Computed values

Co8GeSi7 (R3), Au incorporated on the Co sublattice (Au_Co) (site 4 of 4), 1 out of 16 by DFT-LDA (remark: doubtful: it includes the strain energy of another functional's geometry) => substitution energy 2.82 eV